| crystal | case | method | remark | result |
|---|---|---|---|---|
| a-HfO2 with F coverage of 6.7 nm⁻² | O atom (bonded to 2 H, and to Hf of the surface; donating an H bond to F) of intact adsorbed H2O, adsorption density 0.84 nm⁻² | r2SCAN ΔSCF on r2SCAN+rVV10 geometries | its lab check passed, but had no case like this; one small patch, and a learned potential made the glass; the surface is metastable, as it has a lower form; a bond of the surface opens | O 1s core-level binding energy (CLBE, from the surface's pre-adsorption vacuum level, aligned to one measured peak) 540.09 eV; ΔBE(O 1s) vs. the substrate peak 4.46 eV; O 1s CLS in the initial-state approximation, relative to the substrate peak 2.10 eV; ΔBE_final(O 1s) vs. substrate peak 2.36 eV |
| α-cristobalite SiO2(101) with 4.9 single silanols per nm² | reaction Ge-O-H* + SiH3(NiPr2) → Ge-O-SiH3* + HNiPr2 (next cycle's ligand exchange; following O-H* + GeCl4 → O-GeCl3* + HCl and then O-GeCl3* + H2O → O-GeCl2(OH)* + HCl and then O-GeCl2(OH)* + H2O → O-GeCl(OH)2* + HCl and then O-GeCl(OH)2* + H2O → O-Ge(OH)3* + HCl; the grafted Ge is bonded to one O of the surface), 1.63 nm² cell | r2SCAN+rVV10 | the saddle covers only a later part of the step; charges from the smooth valence density | AIM charge of the reacting Si atom in the transition structure 2.70 e; AIM charge of the reacting N atom in the transition structure -1.35 e |